rev-vdW-DF2 gives Al(CH3) overlayer on Al3Sc(111) with both Al and Sc exposed (A = 1.16 nm²) (remark: at best metastable in rev-vdW-DF2; a forced packing, past saturation) a Φ(θ = 11.2 nm⁻²) of 4.49 eV. rev-vdW-DF2 predicts that atomic Cl adlayer on Al-terminated Al3Ti(110) (A = 1.4 nm²) (remark: the surface itself rearranges; at best metastable in rev-vdW-DF2; lies above a mixture of thinner and denser layers in rev-vdW-DF2) has a Φ(θ = 7.1 nm⁻²) of 5.18 eV and a mean Bader charge per adsorbate at 7.1 per nm² of -0.83 e. PBEsol on rescaled r2SCAN geometries predicts that a free-standing 0.81 nm diameter [2-1-10] nanowire of osmium (P6_3/mmc) (10 atoms per unit cell) (remark: this method missed its lab check on elements' work functions) has a work function of 5.10 eV. rev-vdW-DF2 predicts that atomic Ni adlayer on Si-terminated NiSi2(111) (A = 1.15 nm²) (remark: the surface itself rearranges; may be far too high, as forms that rebuild the surface were set aside) has a Φ(θ = 23.4 nm⁻²) of 4.83 eV and a mean Bader charge per adsorbate at 23.4 per nm² of -0.23 e. RPBE on rescaled r2SCAN geometries gives a free-standing 0.75 nm thick (100) film of ruthenium monoaluminide (Pm-3m) (5 atomic layers, Al-terminated on both sides, ordered O adlayer of 5.6 atoms/nm² on the top surface) (remark: this method missed its lab check on elements' work functions) an electron work function W, mean of the top and bottom sides of 3.81 eV. r2SCAN+rVV10 predicts that silver (111) surface, bare before adsorption, with 1.2 × 10¹⁴ Cl atoms/cm² adsorbed (cell area 0.86 nm²) (remark: this method missed its lab check on level shifts) has a work function Φ of 4.88 eV and a change in surface work function compared with the surface before modification of 0.37 eV. rev-vdW-DF2 gives NH2 adlayer on the Rh(111) surface (A = 1.01 nm²) a Φ(θ = 7.9 nm⁻²) of 2.86 eV, a mean Bader charge per adsorbate at 7.9 per nm² of -0.32 e, a Φ(θ = 11.9 nm⁻²) of 3.34 eV and a mean Bader charge per adsorbate at 11.9 per nm² of -0.30 e. rev-vdW-DF2 gives atomic F adlayer on Si-terminated CoSi2(111) (A = 1.12 nm²) (remark: the surface itself rearranges; the thin slab's top layer has slid) a Φ(θ = 8.1 nm⁻²) of 7.00 eV and a mean Bader charge per adsorbate at 8.1 per nm² of -0.84 e. rev-vdW-DF2 gives OH adlayer on the Pt(111) surface (A = 1.29 nm²) (remark: at best metastable in rev-vdW-DF2; lies above a mixture of thinner and denser layers in rev-vdW-DF2) a Φ(θ = 4.7 nm⁻²) of 6.14 eV and a mean Bader charge per adsorbate at 4.7 per nm² of -0.35 e. rev-vdW-DF2 predicts that Cl-covered RhAl(110) surface with Al/Rh termination (atomic Cl adlayer) (A = 1.01 nm²) (remark: at best metastable in rev-vdW-DF2) has a Φ(θ = 10.9 nm⁻²) of 5.81 eV and a mean Bader charge per adsorbate at 10.9 per nm² of -0.61 e. RPBE//r2SCAN+rVV10 predicts that initially bare cubic TaN(100), after adsorbing 1.3 O per nm² (0.77 nm² cell) (remark: a rebuilt layer, which a real surface needn't reach; the starting surface has a lower form) has a work function Φ of 3.79 eV and a change in surface work function compared with the surface before modification of 0.85 eV. rev-vdW-DF2 predicts that HCOO adlayer on the Co(0001) surface (A = 0.85 nm²) has a Φ(θ = 8.2 nm⁻²) of 4.95 eV, a mean Bader charge per adsorbate at 8.2 per nm² of -0.59 e, a Φ(θ = 9.4 nm⁻²) of 5.52 eV, a mean Bader charge per adsorbate at 9.4 per nm² of -0.59 e, a Φ(θ = 10.6 nm⁻²) of 6.09 eV and a mean Bader charge per adsorbate at 10.6 per nm² of -0.58 e. rev-vdW-DF2 gives Si-terminated Mo5Si3(110) with an adlayer of PF3 (A = 1.01 nm²) a Φ(θ = 1.0 nm⁻²) of 5.08 eV, a mean Bader charge per adsorbate at 1.0 per nm² of -0.24 e, a Φ(θ = 2.0 nm⁻²) of 5.20 eV, a mean Bader charge per adsorbate at 2.0 per nm² of -0.23 e, a Φ(θ = 3.0 nm⁻²) of 5.26 eV and a mean Bader charge per adsorbate at 3.0 per nm² of -0.22 e. DFT (r2SCAN) predicts that a free-standing 1.16 nm thick (100) film of Ir (Fm-3m) (6 atomic layers, with 6.7 F atoms/nm² adsorbed in an ordered layer on the top face) (remark: this method missed its lab check on elements' work functions) has an electron work function W, mean of the top and bottom sides of 6.04 eV. r2SCAN+rVV10 gives pseudomorphic Cu on bare ZrN(100) (2 monolayers) a work function Φ of 4.11 eV, a shortest distance between the first layer and substrate N atoms of 2.05 Å, a Bader charge per atom in the first layer of -0.09 e, a surface-layer spin moment per atom, magnitude, from Hirshfeld analysis of 0.00 μ_B and a top-layer d-band centroid relative to the Fermi energy of -2.33 eV. RPBE//r2SCAN+rVV10 predicts that initially bare TiN(100), after adsorbing 8.4 O per nm² (0.71 nm² cell) (remark: a rebuilt layer, which a real surface needn't reach; the slab may be too thin) has a work function Φ of 5.15 eV and a change in surface work function compared with the surface before modification of 2.52 eV. r2SCAN+rVV10 gives pseudomorphic silver on tungsten (100) (2 ML thick) (remark: the slab's magnetism may be an artefact) a work function Φ of 4.11 eV, a shortest distance between the first layer and substrate W atoms of 2.90 Å, a Bader charge per atom in the first layer of -0.24 e, a surface-layer spin moment per atom, magnitude, from Hirshfeld analysis of 0.00 μ_B and a top-layer d-band centroid relative to the Fermi energy of -4.28 eV. rev-vdW-DF2 predicts that an adlayer of Cp on Sc/Si-terminated ScSi(010) (axes c < a < b) (A = 1.6 nm²) (remark: a forced packing, past saturation; lies above a mixture of thinner and denser layers in rev-vdW-DF2) has a Φ(θ = 5.0 nm⁻²) of 4.59 eV and a mean Bader charge per adsorbate at 5.0 per nm² of -0.63 e. rev-vdW-DF2 gives CH3C overlayer on HfN(100) with both Hf and N exposed (A = 1.03 nm²) (remark: the program warned about an electronic state) a Φ(θ = 3.9 nm⁻²) of 2.86 eV, a mean Bader charge per adsorbate at 3.9 per nm² of -0.61 e, a Φ(θ = 4.9 nm⁻²) of 2.88 eV, a mean Bader charge per adsorbate at 4.9 per nm² of -0.56 e, a Φ(θ = 5.8 nm⁻²) of 3.08 eV and a mean Bader charge per adsorbate at 5.8 per nm² of -0.55 e. PBEsol on rescaled r2SCAN geometries gives a free-standing 0.46 nm diameter [100] nanowire of elemental tantalum (Im-3m) (3 atoms per unit cell) (remark: this method missed its lab check on elements' work functions) a work function of 3.73 eV. rev-vdW-DF2 gives NO overlayer on tetragonal MoSi2(112) with Si termination (A = 1.24 nm²) (remark: the surface itself rearranges; at best metastable in rev-vdW-DF2) a Φ(θ = 6.5 nm⁻²) of 6.05 eV and a mean Bader charge per adsorbate at 6.5 per nm² of -2.15 e. rev-vdW-DF2 predicts that an adlayer of cod on Ru(0001) (1.02 nm² cell, cod: 1,5-cyclooctadiene) has a Φ(θ = 3.9 nm⁻²) of 3.58 eV and a mean Bader charge per adsorbate at 3.9 per nm² of -0.31 e. rev-vdW-DF2 gives an adlayer of acac on Ni/Si-terminated NiSi(010) (axes b < a < c) (1.16 nm² cell, acac: acetylacetonate) a Φ(θ = 3.5 nm⁻²) of 3.21 eV, a mean Bader charge per adsorbate at 3.5 per nm² of -1.36 e, a Φ(θ = 4.3 nm⁻²) of 4.23 eV and a mean Bader charge per adsorbate at 4.3 per nm² of -1.22 e. RPBE on rescaled r2SCAN geometries predicts that a free-standing 2.99 nm thick (100) film of Nb (Im-3m) (18 atomic layers) (remark: this method missed its lab check on elements' work functions) has a work function of 3.38 eV. rev-vdW-DF2 gives atomic N adlayer on Al-terminated θ-CuAl2(001) (A = 1.46 nm²) (remark: the surface itself rearranges; lies above a mixture of thinner and denser layers in rev-vdW-DF2) a Φ(θ = 2.7 nm⁻²) of 4.53 eV, a mean Bader charge per adsorbate at 2.7 per nm² of -2.31 e, a Φ(θ = 5.5 nm⁻²) of 4.95 eV, a mean Bader charge per adsorbate at 5.5 per nm² of -2.32 e, a Φ(θ = 8.2 nm⁻²) of 4.26 eV and a mean Bader charge per adsorbate at 8.2 per nm² of -2.28 e. DFT (r2SCAN) gives a free-standing 5.07 nm thick (111) film of aluminium (Fm-3m) (22 ML thick) (remark: this method missed its lab check on elements' work functions) a work function of 4.10 eV. r2SCAN+rVV10 gives pseudomorphic nickel on aluminum (110) (3 ML thick) (remark: two layers have merged into one denser, buckled layer; includes a change of the substrate itself; a form with a torn or sheared substrate is lower) a work function Φ of 4.61 eV, a shortest distance between the first layer and substrate Al atoms of 2.31 Å, a surface-layer spin moment per atom, magnitude, from Hirshfeld analysis of 0.98 μ_B and a top-layer d-band centroid relative to the Fermi energy of -1.86 eV. rev-vdW-DF2 gives an adlayer of SiF on Mo(110) (1.12 nm² cell) a Φ(θ = 13.4 nm⁻²) of 6.42 eV and a mean Bader charge per adsorbate at 13.4 per nm² of -0.11 e. RPBE on rescaled r2SCAN geometries gives a free-standing 0.48 nm diameter [2-1-10] nanowire of niobium disilicide (P6_222) (6-atom Nb2Si4 repeat unit) (remark: this method missed its lab check on elements' work functions; partly reconstructed from the ideal cut; counted from a Fermi level inside its gap) a work function of 4.21 eV. r2SCAN+rVV10 gives pseudomorphic Os on clean W-terminated WC(0001) (overlayer coverage Θ = 1 monolayer) a work function Φ of 4.55 eV, a shortest distance between the first layer and substrate W atoms of 2.63 Å, a Bader charge per atom in the first layer of -0.48 e, a surface-layer spin moment per atom, magnitude, from Hirshfeld analysis of 0.00 μ_B and a top-layer d-band centroid relative to the Fermi energy of -0.97 eV. rev-vdW-DF2 predicts that one Ru atom on free-standing monolayer 1H-NbS2 with one S vacancy in the upper face (where it lands from above, in a periodic sheet of 47 atoms) has a work function on the adatom side of the sheet of 5.93 eV. rev-vdW-DF2 gives an adlayer of atomic Si on Si-terminated HfSi(210) (axes b < c < a) (A = 1.07 nm²) (remark: lies above a mixture of thinner and denser layers in rev-vdW-DF2) a Φ(θ = 3.7 nm⁻²) of 4.72 eV, a mean Bader charge per adsorbate at 3.7 per nm² of -0.25 e, a Φ(θ = 5.6 nm⁻²) of 5.07 eV, a mean Bader charge per adsorbate at 5.6 per nm² of -0.26 e, a Φ(θ = 7.5 nm⁻²) of 4.82 eV and a mean Bader charge per adsorbate at 7.5 per nm² of -0.22 e.